First-principles data

## H-covered AlN(0001) surface, neutral P atom on N's site, H on three top atoms in four, 1.00 nm² cell
RPBE//r²SCAN+rVV10 results
remark: r2SCAN+rVV10 missed its lab check
segregation energy from the sixth atomic layer to the fourth atomic layer (negative if favourable): -0.54 eV

## amorphous In-Ga-Zn oxide (In:Ga:Zn = 5:1:6), In atom (bonded to 6 O; to 5 O without the defect; 2.56 Å from the defect) at interstitial H (charge +1; as a hydroxyl; nearest metals In at 2.6 Å, In at 2.6 Å, Zn at 2.7 Å, Zn at 2.7 Å and In at 3.0 Å)
r2SCAN meta-GGA results
remark: not checked against measurements; a learned potential made the glass; without the cell's charged background, about 0.2 eV higher per unit of positive charge; with the core hole its sign may differ
initial-state In 1s binding-energy shift (relative to its element's mean in the defect-free film): -0.14 eV
initial-state In 1s binding-energy shift (relative to the same atom without the defect): -0.03 eV